cesium scandium arsenide Cs3ScAs2 (#72); r2SCAN+rVV10; As quadrupolar coupling constant CQ (absolute value): 35.2 MHz; frequency of the uppermost As NQR line: 17.8 MHz
Rb2(AsF6)F2 (#12); r²SCAN; As quadrupolar coupling constant CQ (absolute value): 17.0 MHz; frequency of the uppermost As NQR line: 8.52 MHz
ZnSc4N2S (P-6m2); r²SCAN; N quadrupolar coupling constant CQ (absolute value): 0.045 MHz; frequency of the uppermost N NQR line: 0.034 MHz; electric field gradient (EFG) Vzz at sulfur nuclei: 3.42 ×10²¹ V/m²; asymmetry parameter η of the S EFG tensor: 0.00; S quadrupolar coupling constant CQ (absolute value): 5.74 MHz; frequency of the uppermost S NQR line: 2.87 MHz
C16H14INS (#2); r2SCAN+rVV10; S quadrupolar coupling constant CQ (absolute value): 26.7 MHz; frequency of the uppermost S NQR line: 13.9 MHz; electric field gradient (EFG) Vzz at iodine nuclei: 2.93 ×10²¹ V/m²; asymmetry parameter η of the I EFG tensor: 0.66; I quadrupolar coupling constant CQ (absolute value): 48.7 MHz; frequency of the uppermost I NQR line: 13.6 MHz